First-principles data

## the aqueous conversion of [Sn(C6H4O2)(OH)3(H2O)]⁻ (octahedral, singlet, ligand bound by 2 phenolic O) to [Sn(C6H4O2)(OH)3]⁻ (trigonal bipyramidal, singlet, ligand bound by 2 phenolic O), balanced by liquid water; ligand, in any protonation state: catecholate
ωB97M-V/SMD//B3LYP-D4 with no outer waters results
remark: not checked against measurements
standard Gibbs energy change at 25 °C: 5.1 kJ/mol

## H loss from cyclo[CH2CH2CH2CH2CH]* to the surface, giving cyclo[CH2CH2CH2CHCH]* + H*, on Pt(111)
harmonic transition-state theory on r2SCAN+rVV10//rev-vdW-DF2 results
remark: the same calculation in rev-vdW-DF2 missed its lab check on barriers
base-10 logarithm of the forward reaction rate constant in s⁻¹ at 200 °C: 9.2
base-10 logarithm of the forward reaction rate constant in s⁻¹ at 300 °C: 9.8
base-10 logarithm of the forward reaction rate constant in s⁻¹ at 400 °C: 10.3
log₁₀(k_−1/s⁻¹), reverse step, per site with θ = 1 for each reacting adsorbate, T = 300 °C: 4.2

## additional silver atom in an amorphous Si-rich SiN:H matrix with 13 atomic percent hydrogen, charge state +2, EF at midgap, averaged over the lowest-energy site of each cell
r²SCAN results
remark: not checked against measurements; the glass is a bond-switching model; charge or spin leaves the guest in some cells
solution energy relative to bulk Ag: 3.55 eV
insertion energy relative to an isolated Ag atom: 0.67 eV

## amorphous In-Ga oxide (In:Ga = 2:1), In atom (bonded to 5 O at 2.08 to 2.27 Å), defect-free, quenched sample 7
r²SCAN results
remark: such values missed their lab check, which had only other elements; a learned potential made the glass
C_Q (e²qQ/h) of ¹¹⁵In: -144 MHz
ηQ: 0.22

## amorphous InZnO_x (In/Zn = 1/3), 11 non-hydroxyl O atoms (those within 4 Å of the defect) at interstitial H (charge +1; as a hydroxyl; nearest metals Zn at 2.2 Å, Zn at 2.5 Å, In at 2.7 Å, In at 2.8 Å and Zn at 2.8 Å)
r²SCAN results
remark: not checked against measurements; a learned potential made the glass; without the cell's charged background, about 0.2 eV higher per unit of positive charge
average initial-state O 1s core-level binding energy shift relative to the same atoms in the defect-free structure: 0.13 eV

## subsurface interstitial N under the Si-terminated hexagonal MoSi2(10-11) surface, adsorbate density 9.8 N nm⁻² (7/cell), lowest-energy subsurface position of the weakest-bound atom for depths down to 2.15 Å, remaining adsorbates on the surface
rev-vdW-DF2 results
remark: the layer reconstructs the surface, and other reconstructions may be lower; a whole plane shifted sideways, so it may depend on the slab's size
perpendicular height of nitrogen measured from the outermost atoms of the clean surface: -0.47 Å
N–Si NN distance: 1.75 Å
N–Mo NN distance: 2.20 Å
shortest distance from this nitrogen atom to another nitrogen atom of the layer: 2.94 Å
q_Bader(N): -1.93 e

## (0001)-oriented beta-Si3N4 with surface concentrations of 6.0 NH2/nm2 and 6.0 NH/nm2, reaction B-N-H* + BCl3 → B-N-BCl2* + HCl (next cycle's ligand exchange; following N-H* + BCl3 → N-BCl2* + HCl and then N-BCl2* + NH3 → N-BCl(NH2)* + HCl and then N-BCl(NH2)* + NH3 → N-B(NH2)2* + HCl; the grafted B is bonded to one NH of the surface), 1.50 nm² supercell
r2SCAN+rVV10 results
ΔZPE (adsorbed reactants → transition state): -0.11 eV
vibrational zero-point contribution to the saddle-point energy relative to the reactants at infinite separation: -0.02 eV
vibrational zero-point contribution to the adsorption energy ΔE_ads in the pre-reaction complex: 0.09 eV
zero-point contribution to the reaction energy, with reactants and products each at infinite separation: -0.09 eV

## NbAs (I41md), suspended (112)-oriented film, 0.68 nm in thickness,, 6 atomic layers thick, inequivalent surfaces, Nb-terminated top covered by an ordered chlorine overlayer at 3.2 atoms nm⁻²
r²SCAN results
remark: this method missed its lab check on elements' work functions; magnetic here, unlike the bulk, perhaps spuriously
mean work function φ (upper and lower surfaces): 4.57 eV